First-principles data

reaction Ti(N(CH3)2)3(Cp)* → Ti(N(CH3)2)2(Cp)* + N(CH3)2* on Si-terminated TiSi(210) (axes b < c < a); rev-vdW-DF2; breaking Ti-N bond distance at the TS: 3.21 Å; magnitude of the imaginary vibrational wavenumber at the saddle point, slab kept rigid: 44 cm^-1; net charge on the adsorbate at the saddle point (Bader partitioning): -0.07 e; ΔE_ZPE‡ for the forward reaction: 0.04 eV